DFT results

Compound, Space group, System, observed, Theory, Remark, Result
AsCuH2O4, "Pna21, no. 33", "neutral vacant O site (site 1 of 4), supercell of 32 atoms", -, HSE03, -, calculated widest DOS gap near the Fermi level EF 2.141 eV; calculated energy gap between occupied and unoccupied states 2.141 eV
Co4HfSi4Zr(010) surface, "C2/m, no. 12", 3.7 Å slab, -, r2SCAN, -, electron work function 4.69 eV
CdO6Sn2Zn, "R3, no. 146", "neutral vacant Zn site, supercell of 40 atoms", -, PBEsol, -, net spin magnetisation per cell 2 μB; maximum local spin moment 0.144 μB
CuAu-ordered AlGaN2, P-4m2, -, -, PBE, -, volumetric mass density 4.625 g/cm³; average nearest-neighbor distance 1.923 Å; average distance from Ga to its 4 nearest neighbors 1.969 Å; average distance from Al to its 4 nearest neighbors 1.907 Å
AsGePZn(11-20) surface, "R3m, no. 160", 8.0 Å slab, -, PBE, -, surface energy per unit area 0.44 J/m²
MgMnS2, "Pm, no. 6", -, -, LDA, -, calculated widest DOS gap near the Fermi level EF 0.676 eV; calculated energy gap between occupied and unoccupied states 0.676 eV
germanium-IV(110) surface, -, "7.5 Å slab, dangling bonds saturated with H", -, PBE, -, "distance between the slab's top and bottom atomic planes, not counting H 7.119 Å; shortest distance between non-H atoms 2.430 Å"
Pb2SeTe, P4mm, "(110) surface, 12.7 Å film", -, PET-MAD-S 1.6 (machine-learned potential), -, surface energy per unit area 0.15 J/m²
CoCu3, Cmcm, "(001) surface, 7.0 Å film", -, r2SCAN, doubtful: it includes the strain energy of another functional's geometry, surface energy per unit area 1.86 J/m²
Bi4S3Se3, "C2/m, no. 12", "two-dimensional structure, 2 layers thick", -, PBE0@PBE, -, calculated direct band gap 1.603 eV
As3Nb4P(010) surface, "Cm, no. 8", 8.5 Å slab, -, PBEsol, -, calculated VBM–CBM gap 0.00 eV
Cr, -, "(111) film, about 11 Å thick, with Fe for the outermost Cr", -, PBEsol, doubtful, electron work function 4.35 eV
B1 caesium chloride(110) surface, -, 14.6 Å slab, CsCl (Pm-3m): ionisation energy 7.71 eV (photoelectric threshold), MS2, -, ionization potential 5.69 eV
vanadium aluminium carbide MAX phase, -, "neutral vacant vanadium site, relative to the pure elements, supercell of 32 atoms", -, PBEsol, -, formation energy E_f 4.00 eV
Ru (ruthenium metal), -, "(10-10)-oriented slab, thickness ~12 Å, Fe replacing the outermost Ru atoms", -, r2SCAN, -, D(E) averaged from about 0.2 eV below to about 0.2 eV above EF 0.930 states/eV per atom; spin polarization near EF -2.40 %; maximum local spin moment 3.172 μB
MgO4Sn2, "Imma, no. 74", "neutral vacant Mg site, relative to the pure elements, supercell of 28 atoms", -, LDA, -, formation energy E_f 4.29 eV